crystal, space group, case, functional, remark, result
O interstitial near the SiO2–Si(111) interface, -, "0.7 Å into Si from interface 2, 2 Si bonds at q = 0, 2 Si bonds at q = -2", TASK, one site in one model; one charge is only metastable; its rebonding leaves an atom further out short of a bond; its depth differs with its charge; the same calculation in HSE06 missed its lab check, "ε(-1/-2) − E_VBM, Si 1.23 eV"
exchange reaction RuOF4(g) + TiCl4(g) → RuOClF3(g) + TiCl3F(g), -, -, transition-state theory with Eckart tunneling on CCSD(T)//ωB97X-D3(BJ), "not checked against measurements; its basis overbinds saddles with such heavy atoms, so the barrier is probably too low", log10(k∞/cm³ molecule⁻¹ s⁻¹) at 100 °C -15.6; log10(k∞/cm³ molecule⁻¹ s⁻¹) at 200 °C -15.4; log10(k∞/cm³ molecule⁻¹ s⁻¹) at 300 °C -15.2; log10(k∞/cm³ molecule⁻¹ s⁻¹) at 400 °C -15.0
added Ti atom in a-HfO2, -, averaged over the lowest-energy site in each cell, DFT (r2SCAN), not checked against measurements; a learned potential made the glass; an electronic state is unsure; charge or spin leaves the guest in some cells, (+2/+1) thermodynamic transition level above the valence band edge 3.25 eV; (+1/0) thermodynamic transition level above the valence band edge 3.72 eV
"4H-SiC(0001), with one OH on each top Si atom", -, "band of the Si-O stretch of OH bonded to Hf and Si (2 modes per cell) at the reacting site after the step O-H* + Hf(NMe2)4 → O-Hf(NMe2)3* + HNMe2, 1.0 nm² cell", r2SCAN+rVV10, not checked against measurements; an idealized termination; the product may have lower forms, IR intensity per cell from the dynamic dipole normal to the surface 38 km/mol
dissociation of adsorbed H2O into adsorbed OH and H on N(CH3)2-precovered Mo(110) (4.5 N(CH3)2 per nm²), -, surface cell area 1.12 nm², harmonic transition-state theory on r2SCAN+rVV10//rev-vdW-DF2, "the same calculation in rev-vdW-DF2 missed its lab check on clean surfaces' barriers; the layer rearranges into a higher form than its reference, and a lower one may exist; any barrier to entering the layer is left out", "log10 γ (reaction probability per gas-phase collision with the surface, no blocking by the layer, 300 °C) -2.2"
"chlorinated monoclinic HfO2(-111), with 9.2 Cl per nm²", -, "reaction Hf* + 4 Cl* + 3 H2O(g) → Hf vacancy + HfCl(OH)3(g) + 3 HCl(g) at a top Hf atom (originally bonded to 4 O and 3 Cl), 1.31 nm² cell", r2SCAN+rVV10, this method missed its lab check on which materials etch; includes the strain of a crowded layer; may include a rearrangement of the surface, energy of the overall reaction per atom removed 2.48 eV
Si2CN4, Aea2, Mn on Si's site, r2SCAN with HSE06 band edges, less sure for a partly filled d or f shell; the host's gap may be too narrow; this method missed its lab check, (+1/0) thermodynamic transition level above the valence band edge 1.19 eV; (+1/0) thermodynamic transition level below the conduction band edge 4.58 eV; (0/-1) thermodynamic transition level above the valence band edge 2.22 eV; (0/-1) thermodynamic transition level below the conduction band edge 3.55 eV; (-1/-2) thermodynamic transition level above the valence band edge 3.39 eV; (-1/-2) thermodynamic transition level below the conduction band edge 2.38 eV
amorphous SiO2 with 4.1 F per nm², -, "O atom (bonded to C and Si; one of 3 alike) of intact adsorbed (3-aminopropyl)triethoxysilane, coverage 0.69 per nm²", PBEsol ΔSCF on r2SCAN+rVV10 geometries, "its lab check passed, but had no case like this; one small patch, and a learned potential made the glass; the surface is metastable, as it has a lower form", binding energy Eb of the oxygen 1s level with respect to the vacuum level of the surface without adsorbates (calibrated to one measured line) 538.03 eV; O 1s relative binding energy (substrate line set to zero) -0.74 eV
"hydroxylated hexagonal La2O3(0001), with 10.0 OH per nm²", -, "etch step *La + *OH + HCl(g) → *La-Cl + H2O(g) (HCl turning OH into H2O), 1.20 nm² cell", HSE06-D3(BJ)//r2SCAN+rVV10, "not checked against measurements; includes a rearrangement after desorption; the surface has many forms, and lower ones may exist; the surface is metastable, as it has a lower form", desorption energy of the gas-phase product 0.28 eV
"amorphous multicomponent oxide with In, Ga and Zn cations in a mole ratio of 1:4:1", -, "O atom (bonded to 1 In and 2 Ga; 3.72 Å from the defect) at an O vacancy (charge 0; the missing O was bonded to 1 In and 3 Ga; nearest metals Ga at 1.5 Å, Ga at 2.0 Å, Ga at 2.4 Å, In at 2.5 Å and Ga at 3.2 Å)", DFT (r2SCAN), not checked against measurements; a learned potential made the glass; with the core hole its sign may differ, "initial-state oxygen 1s core-electron binding energy minus its mean value in the film without defects -0.41 eV; O 1s BE shift (initial state only, same atom, defective minus pristine) 0.14 eV"
reaction Ir(MeCp)(cod)(g) + 51/10 N2H4(g) → Ir(s) + 51/5 HCN(g) + 7 H2(g) + 19/5 CH4(g), -, "cod: 1,5-cyclooctadiene", ωB97M-V with measured sublimation enthalpies, this method missed its lab check, reaction enthalpy ΔH at T = 298 K 5.38 eV
gas-phase dissociative electron attachment e⁻ + AsCl2(NHtBu) → AsCl(NHtBu) + Cl⁻, -, -, CCSD(T)//ωB97X-D3(BJ), not checked against measurements, reaction threshold energy from thermochemistry at 0 K -0.21 eV
bixbyite In2O3, Ia-3, "C on O's site, charge +3, spin 1/2, about C1 symmetry, nucleus: In with 5 O at 2.09 to 2.14 Å, 3.64 Å from the atom with the most spin", hybrid DFT (HSE06), this charge is never the stable one, e²Qq/h of ¹¹⁵In 227 MHz; EFG asymmetry (Vxx − Vyy)/Vzz 0.36; net unpaired spin inside the atomic Voronoi polyhedron 0.003 electrons; l = 0 projected spin population in the atom's PAW sphere 0.002 electrons
SnF4(001), -, "ligand transfer F* + BCl3 → Cl* + BFCl2, which hands Cl to a top Sn atom (originally bonded to 6 F; already with 1 Cl in place of as many F), 1.65 nm² surface cell", rev-vdW-DF2//r2SCAN+rVV10, r2SCAN+rVV10 missed its lab check on barriers, activation energy from the adsorbed state 0.62 eV; ETS relative to the separated reactants 0.41 eV; reverse activation energy from the adsorbed products 0.25 eV
one Pb atom on free-standing graphene bearing a double vacancy with 4 rim substitutions alternating between N and O, -, -, rev-vdW-DF2 on r2SCAN+rVV10 geometries, not checked against measurements, "Eb for penetration through the sheet, from the landing site 2.58 eV"
"an NbOI2-type monolayer of TaOClBr (Cl above, Br below)", -, relaxed from a polar start, r2SCAN+rVV10, this method missed its lab check; it has no polar well, polar metal displacement dM along the metal–oxygen chain 0.000 angstrom